Computed values

A surface O atom (bonded to Si, and to Hf of the adsorbate; 0.3 Å below the adsorbate-free surface's top heavy atom) beside the adsorbed product of the step O-Hf(NEt2)3* + H → O-Hf(NEt2)2* + HNEt2 (earlier: Hf(NEt2)4 binds at O-H and loses NEt2 as HNEt2) on α-cristobalite SiO$_2$(101) surface with 4.9 single silanol groups per nm² (adsorbed at a surface density of 0.61 × 10¹⁴ per cm²) was studied in r²SCAN ΔSCF on r²SCAN+rVV10 geometries (remark: its lab check passed, but had no case like this; the product may have lower forms), where its core-level O 1s binding energy (from the vacuum level of the adsorbate-free surface, calibrated to one measured line) equals 536.34 eV, its core-level O 1s binding-energy shift (relative to the substrate's own line) equals -1.63 eV, its initial-state part of the O 1s shift (relative to the substrate's own line) equals -0.90 eV and its final-state (screening) part of the O 1s shift (relative to the substrate's own line) equals -0.73 eV.